Q: What does LAK give for monoclinic ScInAl₂N₄ (space group C2/m)?
A: The calculated lowest direct bandgap is 2.702 eV.